Compound & Space group & System & Theory & Remark & Result \\
\hline
clean (111) surface of rhodium & - & C atom (bonded to 2 C and N, and to Rh of the surface) of intact adsorbed aniline, adsorbed at an areal density of 1.01/nm² & PBEsol ΔSCF on r2SCAN+rVV10 geometries & its lab check passed, but had no case like this & core-level C 1s binding energy (from the Fermi level, calibrated to one measured line) 285.80 eV \\
amorphous Ta2O5 with 4.7 OH per nm² & - & reaction O-H* + MoO2Cl2 → O-MoO2Cl* + HCl at a full inhibitor layer of butylphosphonic acid (bound by BuPO3H2 + OH* → PC4H10O3* + H2O; 4.7 per nm²), less one molecule per cell,, 1.27 nm² cell, gas at 10 Pa & transition-state theory on rev-vdW-DF2//r2SCAN+rVV10 & not checked against measurements; one patch of a glass that a learned potential made; the reference layer relaxed to a lower form; the slab has a lower form; with estimated vibrations & log10 of the net rate per site in s⁻¹, ignoring competing reactions (250 °C) -9.7; log10 of the net rate per site in s⁻¹, ignoring competing reactions (400 °C) -7.8; log10 of the net rate per site in s⁻¹, ignoring competing reactions (550 °C) -6.4 \\
H_i in a-Ga-Zn-O (Ga:Zn = 2:1) & - & 168-atom supercell, sample 7 & DD-PBE0 + transition-state theory with r2SCAN prefactors & a learned potential made the glass; the activation energy is too high, to judge by measurements & log10 of the defect's diffusivity in cm²/s (charge +1, at 100 °C) -17.7; log10 of the defect's diffusivity in cm²/s (charge +1, at 200 °C) -14.4; log10 of the defect's diffusivity in cm²/s (charge +1, at 300 °C) -12.2; log10 of the defect's diffusivity in cm²/s (charge +1, at 400 °C) -10.6 \\
electron-attachment-induced CO loss from gas-phase Ir(CO)₂(NO) giving Ir(CO)(NO)⁻ & - & - & r2SCAN-D4//ωB97X-D3(BJ) & not checked against measurements & thermochemical threshold energy at 0 K 0.19 eV \\
wurtzite GaN alloyed with B at 16.7% of the cation sites & - & (0001) thin film, +2% epitaxial strain, one Ga₄₀B₈N₄₈ SQS supercell, lowest unconstrained path found for ferroelectric switching of 48 f.u. & r2SCAN+rVV10 & - & volume per cation site (at the transition state) 21.44 Å³; c/a ratio (at the transition state) 1.612; computed band gap (at the transition state) 2.51 eV \\
bare Al(111) following fluorine adsorption, 7.3 × 10¹⁴ cm⁻² F added & - & removal of one surface atom as AlF3(g), lateral cell area of 0.83 nm² & rev-vdW-DF2//r2SCAN+rVV10 & not checked against measurements; a rebuilt layer, which a real surface needn't reach; an upper bound & removal energy (at the easiest site found, with any ligands taken from the surface) 1.97 eV \\
freestanding (111)-oriented HfO₂ thin film 5 cation layers thick, cut from the ferroelectric orthorhombic Pca2_1 phase & - & polarization along c, 1 F⁻ adsorbed on the positive surface and 1 H⁺ on the negative surface per 45 Å² cell & one-shot HSE06 on r2SCAN+rVV10 orbitals and geometries & not checked against measurements; sensitive to the arrangement of H & change in ionisation energy from the bare film (from the bulk band edge, mean of both faces) -0.17 eV \\
hexagonal La2O3 & P-3m1 & Al on La's site, net spin 1 μB at charge +1 and 0 μB at charge 0 & HISS & the host also self-traps holes; from an extrapolated curve; such barriers missed their lab check, and real ones can be far lower & classical capture barrier from the configuration-coordinate curves (hole capture at charge 0) 0.00 eV \\